Calculated properties

formula  space group  system  theory  remark  result
Hg3Zn3Ga2  Amm2  -  rev-vdW-DF2  doubtful  average DOS within approximately ±0.2 eV of the Fermi level 0.367 states/eV per atom
Zr2VRu3Si3  Amm2  +5.4% shear strain between [100] and [010]  RPBE  -  average DOS within approximately ±0.2 eV of the Fermi level 0.615 states/eV per atom; electron spin polarization in an energy window around EF 24.51 %; max. atomic spin moment ms 1.079 μB